Computed values

| crystal | system | functional | remark | result |
|---|---|---|---|---|
| H-terminated Si(110) except at the reaction site | reaction SiH3CH3(g) → SiH2CH3* + H* (dissociative adsorption) at two bonded surface atoms (bare Ge and bare Ge), 1.25 nm² cell | HSE06-D3(BJ)//r2SCAN+rVV10 with a ωB97M-V cluster correction | not checked against measurements | binding energy before reaction (negative if bound) -0.50 eV; E(product) − E(separated reactants) -1.87 eV |
| α-quartz SiO2(0001) with 9.7 geminal silanols per nm² | etch step (*O)SiF3 + CF2(g) → SiF3-CF2-*O (CF2 inserting into the Si-O back bond; once the site has reacted with 1 HF), 1.44 nm² cell | ωB97M-V//r2SCAN+rVV10 | not checked against measurements | initial-state adsorption energy E_ads (negative values indicate binding) -0.35 eV; energy of the product relative to the separated reactants -0.46 eV |
| hydrogen-terminated Si(001)-2×1 surface with SB steps in the non-rebonded configuration | reaction GeH4(g) + H* → GeH3* + H2(g) (exchange with a surface group; the molecule's Ge atom gives one of its own H atoms to the leaving group, and takes the surface's) at a surface Si atom at a step's edge, 4.73 nm² cell | r2SCAN+rVV10 | not checked against measurements | binding energy before reaction (negative if bound) -0.20 eV; energy of the separated products relative to the separated reactants -0.14 eV; reaction energy to the adsorbed product state, referenced to the separated reactants, before desorption -0.17 eV; desorption energy of the gaseous product 0.02 eV |
| GaF3(01-12) at its sixfold site | ligand transfer F* + AlCl(CH3)2 → Cl* + AlF(CH3)2, which hands Cl to a top Ga atom (originally bonded to 6 F), 2.01 nm² cell | RPBE//r2SCAN+rVV10 | not checked against measurements | initial-state adsorption energy E_ads (negative values indicate binding) -1.25 eV; ΔE (separated reactants → separated products) -0.34 eV; reaction energy to the adsorbed products, referenced to the separated reactants, excluding desorption -1.65 eV; product desorption energy 1.31 eV |